Sr2CoN2 (I4/mmm) / r2SCAN meta-GGA / bulk modulus B: 76 GPa
monoclinic RhAc4O7 (C2/m) / r2SCAN meta-GGA / m(Rh): 0.60 μB
monoclinic Fe2MgCl8 (C2/m) / r2SCAN+U+rVV10 / net spin moment: 0.00 μB per atom
cubic PdIrYLa (F-43m), Ir-193 Moessbauer spectrometry / r2SCAN meta-GGA / Ir isomer shift relative to Ir metal: 2.18 mm/s / quadrupolar splitting for Ir: 0.00 mm/s